AuAg(11-20) slab (space group P-6m2), d_slab = 8.6 Å by r²SCAN -> surface energy 1.06 J/m²